compound	symmetry	case	functional	remark	result
Ti4NiPd	P4/mmm, #123	-	PBEsol	-	average DOS within approximately ±0.2 eV of the Fermi level 0.707 states/eV per atom; G_H 63.77 GPa; VRH Young's modulus 168.2 GPa; second-order elastic constant C11 243.5 GPa; second-order elastic constant C12 98.53 GPa; second-order elastic constant C13 132.4 GPa
BiAsSeTe2	R-3m, #166	at the lattice parameters of BiSbSeTe2	LDA	-	average DOS within approximately ±0.2 eV of the Fermi level 0.039 states/eV per atom
Nb2S	P4/nmm, #129	-	rev-vdW-DF2	-	average DOS within approximately ±0.2 eV of the Fermi level 0.666 states/eV per atom
Co2ZrGe2	I4/mmm	+1.6% biaxial strain in the (110) plane, other dimensions held	r²SCAN+rVV10	-	average DOS within approximately ±0.2 eV of the Fermi level 0.540 states/eV per atom; total energy per atom referenced to zero strain 9.544 meV/atom; average in-plane stress (tensile positive) 6.365 GPa
Zn4Al	C2/m, #12	-	LDA	-	average DOS within approximately ±0.2 eV of the Fermi level 0.276 states/eV per atom
Ga2Se2Te	R-3m, #166	+1% biaxial (0001) strain at constant perpendicular cell length	rVV10	-	average DOS within approximately ±0.2 eV of the Fermi level 0.340 states/eV per atom; total energy per atom referenced to zero strain 2.002 meV/atom; average in-plane stress (tensile positive) 1.241 GPa
Ti2Nb4C3	P-3m1, #164	-	PBEsol	-	average DOS within approximately ±0.2 eV of the Fermi level 0.869 states/eV per atom
TiSnS2Te2	P3m1, #156	-	r2SCAN	-	average DOS within approximately ±0.2 eV of the Fermi level 0.227 states/eV per atom
MnIrRhSn	Pmmm, #47	-	r2SCAN	not the ground state	average DOS within approximately ±0.2 eV of the Fermi level 0.335 states/eV per atom; average electron speed at the Fermi level 4.109 10⁵ m/s; spin polarisation near the Fermi level 20.81 %; max. atomic spin moment m_s 4.143 μ_B
Si5C	I-4m2	-	PBEsol	-	average DOS within approximately ±0.2 eV of the Fermi level 0.068 states/eV per atom
Sc4ZrRh	P4/mmm	-	r²SCAN+SOC	-	average DOS within approximately ±0.2 eV of the Fermi level 1.163 states/eV per atom
TiZn2Si	P4/mmm, #123	under biaxial strain of +1% in the (001) plane	LDA	-	average DOS within approximately ±0.2 eV of the Fermi level 0.287 states/eV per atom; average electron speed at the Fermi level 6.432 10⁵ m/s; total energy per atom referenced to zero strain 2.429 meV/atom; average in-plane stress (tensile positive) 2.833 GPa